Computed values

Q: What does rev-vdW-DF2//r2SCAN+rVV10 give for the reaction Zr* + 4 F* + CH3CN(g) → Zr vacancy + ZrF4(CH3CN)(g) at a top Zr atom (originally bonded to 6 F) on β-ZrF₄(100) slab (1.54 nm² surface cell) (remark: not checked against measurements)?
A: The overall reaction energy per removed atom is 1.86 eV.

Q: What does ωB97M-V//r2SCAN+rVV10 give for the reaction Zr* + 4 F* + 3 Hhfac(g) → Zr vacancy + ZrF(hfac)3(g) + 3 HF(g) at a top Zr atom (originally bonded to 6 F) on β-ZrF₄(100) slab (1.54 nm² surface cell) (remark: r2SCAN+rVV10 missed its lab check on which materials etch)?
A: The overall reaction energy per removed atom is 2.85 eV.

Task: estimate the HSE06-D3(BJ)//r2SCAN+rVV10 result for the reaction Hf* + 4 F* + Sn(acac)2(g) → Hf vacancy + HfF3(acac)(g) + SnF(acac)(g) at a top Hf atom (originally bonded to 6 F) on HfF₄ (amorphous) (1.39 nm² surface cell) (remark: r2SCAN+rVV10 missed its lab check on which materials etch; one site of one small amorphous model).
Answer: overall reaction energy per removed atom 2.20 eV

Q: What does ωB97M-V//r2SCAN+rVV10 give for the reaction Ni* + 2 Cl* + 2 H2O(g) → Ni vacancy + Ni(OH)2(g) + 2 HCl(g) at a top Ni atom (originally bonded to 5 Cl) on (101̄4) NiCl₂ surface (1.44 nm² surface cell) (remark: r2SCAN+rVV10 missed its lab check on which materials etch)?
A: The overall reaction energy per removed atom is 5.18 eV.

Task: estimate the HSE06-D3(BJ)//r2SCAN+rVV10 result for the etch reaction 1/2 In2O3(s) + 3 HCl(g) + 2 pyridine(g) → InCl3(py)2(g) + 1.5 H2O(g) (py = pyridine) of In₂O₃ in its bulk form in Ia-3 (remark: only r2SCAN+rVV10 has a lab check's verdict).
Answer: overall reaction energy per removed atom -2.58 eV

Task: estimate the RPBE//r2SCAN+rVV10 result for the reaction Al* + 3 F* + 3 Hacac(g) → Al vacancy + Al(acac)3(g) + 3 HF(g) at a top Al atom (originally bonded to 4 F and 2 O) on AlOF (amorphous) (rebuilt surface, 1.39 nm² simulation cell) (remark: r2SCAN+rVV10 missed its lab check on which materials etch; one site of one small amorphous model).
Answer: overall reaction energy per removed atom 2.84 eV

Q: What does rev-vdW-DF2//r2SCAN+rVV10 give for the reaction Al* + 3 F* + Al(CH3)3(g) → Al vacancy + AlF2(CH3)(g) + AlF(CH3)2(g) at a top Al atom (originally bonded to 3 O and 3 F) on fluorinated α-Al₂O₃(0001), θ(F) = 15.3 nm⁻² (1.37 nm² surface cell) (remark: r2SCAN+rVV10 missed its lab check on which materials etch)?
A: The overall reaction energy per removed atom is 3.57 eV.

Q: What does ωB97M-V//r2SCAN+rVV10 give for the reaction Hf* + 4 F* + C2H6(g) → Hf vacancy + HfF3(C2H5)(g) + HF(g) at a top Hf atom (originally bonded to already come out onto the surface, 6.3 Å from its site, and has 6 F) on fluorinated monoclinic HfO2(-111), with 18.3 F per nm² (in a rebuilt form of the surface, 1.31 nm² cell) (remark: r2SCAN+rVV10 missed its lab check on which materials etch; the surface has many rebuilt forms, and lower ones may exist; the surface is metastable, as it has a lower form)?
A: The overall reaction energy per removed atom is 5.25 eV.

Q: What does HSE06-D3(BJ)//r2SCAN+rVV10 give for the reaction Ga* + 3 F* + 3 Hacac(g) → Ga vacancy + Ga(acac)3(g) + 3 HF(g) at a top Ga atom (originally bonded to 3 F and 2 O) on fluorinated β-Ga₂O₃(010) with 11.6 F/nm² (1.37 nm² surface cell) (remark: r2SCAN+rVV10 missed its lab check on which materials etch; the surface is metastable, as it has a lower form)?
A: The overall reaction energy per removed atom is 3.19 eV.

Task: estimate the rev-vdW-DF2//r2SCAN+rVV10 result for the reaction Y* + 3 F* + 3 Al(CH3)3(g) → Y vacancy + Y(CH3)3(g) + 3 AlF(CH3)2(g) at a top Y atom (originally bonded to 8 F) on (010) YF₃ surface (1.66 nm² surface cell) (remark: r2SCAN+rVV10 missed its lab check on which materials etch).
Answer: overall reaction energy per removed atom 7.41 eV

Task: estimate the ωB97M-V//r2SCAN+rVV10 result for the etch reaction MgF2(s) + 2 Hacac(g) → Mg(acac)2(g) + 2 HF(g) of MgF₂ in its bulk form in P42/mnm (remark: only r2SCAN+rVV10 has a lab check's verdict).
Answer: overall reaction energy per removed atom 2.54 eV

Q: What does RPBE//r2SCAN+rVV10 give for the etch reaction AlF3(s) + 2 Hhfac(g) → AlF(hfac)2(g) + 2 HF(g) of bulk AlF3 in R-3c (remark: only r2SCAN+rVV10 has a lab check's verdict)?
A: The overall reaction energy per removed atom is 1.35 eV.

Q: What does HSE06-D3(BJ)//r2SCAN+rVV10 give for the reaction Ga* + 3 F* + 3 Si(CH3)3(OCH3)(g) → Ga vacancy + Ga(OCH3)3(g) + 3 SiF(CH3)3(g) at a top Ga atom (originally bonded to 5 F) on GaF3(01-12) at its fivefold site (2.01 nm² cell) (remark: r2SCAN+rVV10 missed its lab check on which materials etch)?
A: The overall reaction energy per removed atom is 3.48 eV.

Q: What does RPBE//r2SCAN+rVV10 give for the reaction Zr* + 4 F* + 2 HI(g) → Zr vacancy + ZrF2I2(g) + 2 HF(g) at a top Zr atom (originally bonded to already come out onto the surface, 6.4 Å from its site, and has 6 F) on fluorinated monoclinic ZrO2(-111), with 18.0 F per nm² (in a rebuilt form of the surface, 1.33 nm² cell) (remark: r2SCAN+rVV10 missed its lab check on which materials etch; the surface has many rebuilt forms, and lower ones may exist; the surface is metastable, as it has a lower form)?
A: The overall reaction energy per removed atom is 1.62 eV.

Task: estimate the ωB97M-V//r2SCAN+rVV10 result for the etch reaction ZnCl2(s) + Hacac(g) → ZnCl(acac)(g) + HCl(g) of ZnCl₂ in its bulk form in Pna21 (remark: only r2SCAN+rVV10 has a lab check's verdict).
Answer: overall reaction energy per removed atom 1.62 eV

Q: What does RPBE//r2SCAN+rVV10 give for the etch reaction MgCl2(s) + Hacnac(g) → MgCl(acnac)(g) + HCl(g) (acnac = 4-iminopent-2-en-2-olate) of MgCl₂ in its bulk form in R-3m (remark: only r2SCAN+rVV10 has a lab check's verdict)?
A: The overall reaction energy per removed atom is 1.22 eV.

Task: estimate the ωB97M-V//r2SCAN+rVV10 result for the reaction Sc* + 3 F* + 2 Hacac(g) → Sc vacancy + ScF(acac)2(g) + 2 HF(g) at a top Sc atom (originally bonded to 5 F) on ScF3(100) at its fivefold site (1.62 nm² cell) (remark: r2SCAN+rVV10 missed its lab check on which materials etch; the vacancy's form may be peculiar to r2SCAN+rVV10).
Answer: overall reaction energy per removed atom 4.13 eV

Task: estimate the RPBE//r2SCAN+rVV10 result for the etch reaction InF3(s) + 2 pyridine(g) → InF3(py)2(g) (py = pyridine) of InF₃ in its bulk form in R-3c (remark: only r2SCAN+rVV10 has a lab check's verdict).
Answer: overall reaction energy per removed atom 0.09 eV

Task: estimate the r2SCAN+rVV10 result for the reaction La* + 3 F* + 2 HCl(g) → La vacancy + LaFCl2(g) + 2 HF(g) at a top La atom (originally bonded to 9 F) on (0001) LaF₃ surface (1.33 nm² surface cell) (remark: this method missed its lab check on which materials etch).
Answer: overall reaction energy per removed atom 6.36 eV

Task: estimate the r2SCAN+rVV10 result for the etch reaction SnF4(s) + 3 HCl(g) → SnFCl3(g) + 3 HF(g) of SnF₄ in its bulk form in I4/mmm.
Answer: overall reaction energy per removed atom 0.99 eV

Q: What does RPBE//r2SCAN+rVV10 give for the reaction Co* + 2 Cl* + DME(g) → Co vacancy + CoCl2(DME)(g) (DME = 1,2-dimethoxyethane) at a top Co atom (originally bonded to 5 Cl) on (101̄4) CoCl₂ surface (1.49 nm² surface cell) (remark: not checked against measurements)?
A: The overall reaction energy per removed atom is 0.22 eV.

Q: What does ωB97M-V//r2SCAN+rVV10 give for the reaction Zn* + 2 F* + SiCl4(g) → Zn vacancy + ZnFCl(g) + SiFCl3(g) at a top Zn atom (originally bonded to 5 F) on (110) ZnF₂ surface (1.65 nm² surface cell) (remark: r2SCAN+rVV10 missed its lab check on which materials etch)?
A: The overall reaction energy per removed atom is 2.64 eV.